Calculated properties

HoCr12B6 (space group R-3m)
functional: DFT (PBE)
volume: 10.8 Å^3/atom

KLiTaNbO6 (space group R3, rhombohedral)
functional: MACE-MPA-0 (machine-learned potential)
volume: 13.2 Å^3/atom

ordered Hg0.5Zn0.5Se (space group P3m1, trigonal), P3m1 configuration, 12% heteroatomic pairs
functional: DFT (r2SCAN)
volume: 26.1 Å^3/atom

TaVSe5 (space group Pm, monoclinic)
functional: DFT (LDA)
volume: 24.5 Å^3/atom